* P2ScZr (R-3m, no. 166), +2.4% strain along [0001], no Poisson relaxation: SG4 mean density of states in a window of roughly ±0.2 eV centred on EF 0.384 states/eV per atom, mean carrier speed at the Fermi energy 6.215 10⁵ m/s, strain-induced change in total energy 5.837 meV atom⁻¹, uniaxial stress (+ tensile, − compressive) 4.418 GPa
* C10H12P2 (P-1, no. 2): optB86b-vdW (remark: doubtful: it includes the strain energy of another functional's geometry) formation enthalpy 0.0 eV per atom
* C4Nb2TaTi (P2/m, no. 10), sheared by +1.2% between the [100] and [010] axes: MACE-MPA-0 (machine-learned potential) strain-induced change in total energy 0.986 meV atom⁻¹, shearing stress 2.385 GPa
* CoNi12Li3 (P4/mmm): GGA-PBEsol formation enthalpy 0.0 eV per atom
* InPt7 (Fm-3m, no. 225): GGA-PBEsol formation enthalpy -0.2 eV per atom
* BaHOI (P63mc): r²SCAN bulk modulus 27 GPa
* scandium thiophosphate (ScPS4) (P-1, no. 2), biaxially strained by -0.75% in the (001) plane: LDA directionally averaged hole effective mass (harmonic mean) 1.203 m_0
* Na2H2Te (C2/c): HSE theoretical minimum direct band gap 3.744 eV, Hill-averaged shear modulus GH 8.91 GPa, Hill Young's modulus EH 23.24 GPa, Poisson's ratio (Hill) 0.304, longitudinal sound velocity vl (polycrystalline) 3.307 km s⁻¹, polycrystalline transverse sound velocity 1.754 km s⁻¹